DFT results

1. orthorhombic K2O3Rb2 [Cmmm], start: HSE06: GW (G₀W₀@HSE06) calculated energy band gap 3.34 eV
2. cubic Rh3Zn5 [Im-3m]: r²SCAN+rVV10 V/N 13.2 Å³ per atom
3. rhombohedral GeO2 [R3]: HSE06 hybrid DFT net magnetic moment μ 0.00 μB/atom
4. trirutile-type F6FeLiMg [P4_2nm]: DFT (PBE) net magnetic moment μ 0.00 μB/atom
5. CsAuTe [Pmma], gap: HSE06, wavelength: 589, thickness: 500: r²SCAN+rVV10 with independent particles and HSE06's gap, where absorption reaches 1 per μm photon energy at which the absorption coefficient reaches 1 μm⁻¹ 2.29 eV
6. tetragonal CrEuO2 [P4/mmm]: HSE06 hybrid DFT net magnetic moment μ 0.00 μB/atom
7. cubic AlCoMnPt [F-43m]: r2SCAN meta-GGA largest atomic magnetic moment 3.58 μ_B, saturation magnetisation μ_0M_s 1.10 T, magnitude of the spin polarisation P at the Fermi energy 74 %, energy advantage of parallel spin alignment over the best alternative arrangement 187.2 meV per magnetic atom
8. rhombohedral Ba2O6SrW [R-3]: r2SCAN meta-GGA calculated direct band gap 3.46 eV